Calculated properties

PBEsol on r2SCAN geometries run on BeTe (F-43m), slip by 1/2[1-10] on (111), in the shuffle set (remark: not checked against measurements) finished: unstable stacking-fault energy, also relaxed sideways = 1004 mJ/m²
LDA on r2SCAN geometries run on HfN (Fm-3m), shear displacement of 1/2[1-10] across the (110) slip plane, 2% in-plane biaxial tension (strain) (remark: not checked against measurements) finished: unstable stacking fault energy γ_usf with relaxation only normal to the slip plane = 1499 mJ/m²
r2SCAN run on TaC (Fm-3m), shear displacement of 1/2[1-10] across the (111) slip plane (remark: not checked against measurements) finished: unstable stacking-fault energy, also relaxed sideways = 1651 mJ/m², fractional slip displacement at the energy maximum, with lateral as well as normal relaxation = 0.27
r2SCAN run on InAs (F-43m), shear displacement of 1/6[11-2] across the (111) slip plane, slip between the narrowly spaced planes (glide set), biaxial in-plane strain of −2% (remark: not checked against measurements) finished: unstable stacking fault energy γ_usf with relaxation only normal to the slip plane = 1117 mJ/m², u_max/u_slip on the γ-line, with relaxation only perpendicular to the slip plane = 0.5, theoretical shear strength from the maximum slope of the γ-surface slip path, with relaxation only perpendicular to the slip plane = 14.88 GPa, GSFE at full slip (normal relaxation only) = 28.7 mJ/m²